* ordered AlP₀.₅As₀.₅ (space group P3m1), +1.5% uniaxial strain along [11-20]: DFT-LDA static ε_r 11.0
* spinel CdRh₂O₄, on the lattice of ZnRh2O4: GGA-PBE (remark: doubtful) static ε_r 11.6
* zinc-blende BeSe (space group F-43m), +2% uniaxial strain along [110]: GGA-PBEsol static ε_r 7.8
* half-Heusler TaFeSb (space group F-43m), -3% uniaxial strain along [110]: GGA-PBE static ε_r 36.2